Calculated properties

When Ni solute atom at a CSL interface of Mo(110) and Ru(0001) (1.05 nm² of interface per solute atom, supercell with 15:16 surface cells, rotation angle 24.7°, in-plane strains in Ru of 3% and 0.9%) is calculated with DFT-PBEsol (remark: the same calculation in r2SCAN missed its lab check; an idealized interface, with no sites tried inside the Ru), the ΔW_sep per solute atom (Rice-Wang), solute on the Ru fracture surface, negative for embrittlement is 0.62 eV.

When Bi at the bcc Mo Σ3(110) twist grain boundary (one solute per 0.84 nm² of boundary area) is calculated with DFT (r2SCAN) (remark: only its sign was checked against measurements), the solute-induced change in the work of separation per solute atom in the Rice-Wang model, solute staying where cleavage leaves it (negative = embrittling) is -3.59 eV and the change in work of separation per area, solute retained at the site exposed by cleavage is -0.68 J/m².

We ran DFT-PBEsol on Ti substituting for Hf at the (011) twin boundary in monoclinic HfO2 (charge 0, one solute atom per 1.13 nm²) (remark: not checked against measurements; the cut leaves faces that lie above the crystal's plain ones) and found that its Rice-Wang change in work of separation per solute atom, solute at its most stable site on either fracture surface (negative if embrittling) is -0.45 eV.

We ran RPBE on Mn substituting for Al at the RuAl(110)/N-terminated TiN(111) coincidence interface (1 solute per 1.64 nm², 13:21 surface unit cell match, twist angle 11.3°, TiN strain 1.7% and -1.2%) (remark: the same calculation in r2SCAN missed its lab check; an idealized interface, with no sites tried inside the TiN) and found that its Rice-Wang strengthening energy per solute atom (positive = strengthening, negative = embrittling), solute remaining on the TiN surface is 1.15 eV.

When Cr-segregated Ru(0001)/TaN(0001) coincidence interface, with TaN in the WC prototype and Ta-terminated (1 solute per 1.01 nm², 16:13 surface unit cell match, twist angle 13.9°, TaN strain 2.2% and 2.2%) is calculated with DFT (r2SCAN) (remark: this method missed its lab check; an idealized interface, with no sites tried inside the TaN; the host has moments that may be an artifact; the conductor would break within itself first), the Rice-Wang strengthening energy per solute atom (positive = strengthening, negative = embrittling), solute remaining on the TaN surface is 0.02 eV and the change in work of separation per unit area, solute on the TaN fracture surface is 0.00 J/m².

When Co solute atom at a CSL interface of Cu(111) and Mo(110) (1.11 nm² of interface per solute atom, supercell with 10:8 surface cells, rotation angle 5.3°, in-plane strains in Mo of 0.3% and -1.7%) is calculated with DFT (r2SCAN) (remark: this method missed its lab check; an idealized interface, with no sites tried inside the Mo; the conductor would break within itself first), the ΔW_sep per solute atom (Rice-Wang), solute on the Cu fracture surface, negative for embrittlement is 0.25 eV and the ΔW_sep (solute on the Cu fracture surface) is 0.04 J/m².

When tungsten substituting for aluminum at the Σ3 (112)[1-10] symmetric tilt grain boundary in L1_2 Al3Sc (one solute per 1.64 nm² of boundary area) is calculated with RPBE (remark: not checked against measurements; the cut leaves faces that lie above the crystal's plain ones), the Rice-Wang change in work of separation per solute atom, solute at its most stable site on either fracture surface (negative if embrittling) is 0.41 eV.

We ran RPBE on the Sn_Si substitutional defect at the (131) twin boundary in C54-type TiSi2 (one solute per 0.73 nm² of boundary, lattice parameters ordered a < b < c) (remark: not checked against measurements) and found that its Rice-Wang change in work of separation per solute atom, solute at its most stable site on either fracture surface (negative if embrittling) is -1.46 eV.